## hexagonal VTaSi in P-62m, no. 189
r2SCAN results
max. atomic moment: 1.16 μ_B
volume magnetization μ0M: 0.33 T
Fermi-level spin polarization magnitude: 24 %
energy gain of the FM state over the most stable alternative spin configuration: 76.2 meV per magnetic atom